## W2Ru2GeSi7 [Pm]
GGA-PBEsol results
E_form: -0.36 eV atom⁻¹

## FeMn3O7 [R-3]
PBE+U results
E_form: -1.78 eV atom⁻¹

## KCuAgI3 [Pmm2]
GGA-PBEsol results
E_form: -0.73 eV atom⁻¹

## La2LuAl3O9 [Cmmm]
SevenNet-0 (machine-learned potential) results
E_form: -3.28 eV atom⁻¹

## TaNbS2Te2 [P3m1]
rev-vdW-DF2 results
E_form: -0.77 eV atom⁻¹

## HgCd4Te5 [I-4]
vdW-DF-cx results
remark: doubtful: it includes the strain energy of another functional's geometry
E_form: -0.28 eV atom⁻¹

## mercuric telluride (HgTe) [P6_3/mmc]
optB88-vdW results
E_form: -0.09 eV atom⁻¹
measured: HgTe (F-43m): formation enthalpy -7.6 kcal/mol, or -0.165 eV/atom (298 K)

## A15 Nb3Ge [Pm-3n]
GGA-PBE results
remark: doubtful: it includes the strain energy of another functional's geometry
E_form: -0.27 eV atom⁻¹

## ZrGeSiO6 [P2]
r2SCAN meta-GGA results
E_form: -2.73 eV atom⁻¹

## Ti3Nb3Al2C4 [P3m1]
MS2 results
remark: doubtful: it includes the strain energy of another functional's geometry
E_form: -0.72 eV atom⁻¹

## CuSO4 [F-43m]
GGA-PBE results
E_form: -0.90 eV atom⁻¹
measured: CuSO4 (chalcocyanite, Pnma): formation enthalpy -184.36 kcal/mol

## Ba2CuS3 [P-6]
GGA-PBE results
E_form: -1.10 eV atom⁻¹

## Y2S2Te [I41md]
revTPSS results
E_form: -1.54 eV atom⁻¹

## YInN2 [P4/mmm]
GGA-PBEsol results
E_form: -1.06 eV atom⁻¹

## silicon dioxide (SiO2) [C2]
r2SCAN meta-GGA results
remark: doubtful: it includes the strain energy of another functional's geometry
E_form: -3.00 eV atom⁻¹
measured: SiO2 (low quartz (α-quartz), P3121): formation enthalpy -910.9 kJ/mol (298 K)

## Ti4Si3Ge [Cmmm]
GGA-PBE results
remark: doubtful: it includes the strain energy of another functional's geometry
E_form: -0.48 eV atom⁻¹

## TaWMoP3 [Amm2]
PET-OMat-S (machine-learned potential) results
E_form: -0.66 eV atom⁻¹

## HfZrN2 [C2]
GGA-PBEsol results
E_form: -1.97 eV atom⁻¹

## CuSbTe2 [R3m]
PBE+D3 results
remark: doubtful: it includes the strain energy of another functional's geometry
E_form: 0.16 eV atom⁻¹

## YLu3Fe4O12 [Pm]
PBE+U results
E_form: -2.91 eV atom⁻¹

## YAgZnP2 [P3m1]
PET-MAD-S 1.6 (machine-learned potential) results
E_form: -0.82 eV atom⁻¹

## Fe2AlO4 [R3m]
PBE+U results
E_form: -2.23 eV atom⁻¹

## Rb5AgSe3 [P-62m]
GGA-PBE results
E_form: -0.84 eV atom⁻¹

## Sc3Ga2N5 [C2/m]
PET-OMAD-S (machine-learned potential) results
E_form: -1.28 eV atom⁻¹

## Pb2SnHf3O9 [P-3m1]
revTPSS results
remark: doubtful: it includes the strain energy of another functional's geometry
E_form: -2.54 eV atom⁻¹

## RuNiSi4 [R-3m]
GGA-PBE results
remark: doubtful: it includes the strain energy of another functional's geometry
E_form: -0.33 eV atom⁻¹

## MnRu2NiAl4 [Cmmm]
RPBE results
remark: doubtful: it includes the strain energy of another functional's geometry
E_form: -0.57 eV atom⁻¹

## TiVO4 [Cmmm]
BLYP results
remark: doubtful: it includes the strain energy of another functional's geometry
E_form: -2.96 eV atom⁻¹

## In2GaBP4 [Pm]
DFT-LDA results
remark: doubtful: it includes the strain energy of another functional's geometry
E_form: -0.10 eV atom⁻¹

## Ta3S2 [Aem2]
GGA-PBE results
E_form: -0.77 eV atom⁻¹

## GaAlN2 [P3m1], P3m1 order with 33% unlike pairs
WC results
remark: doubtful: it includes the strain energy of another functional's geometry
E_form: -1.03 eV atom⁻¹

## Ga2AlNP2 [Imm2]
GGA-PBE results
E_form: -0.42 eV atom⁻¹